Calculated properties

r2SCAN predicts that BrClLuS2Sc (Pmm2) (remark: doubtful: it includes the strain energy of another functional's geometry) has a LuScS2Br2–LuScS2Cl2 mixing energy (Pmm2 endmembers as reference) of 4.597 meV atom⁻¹.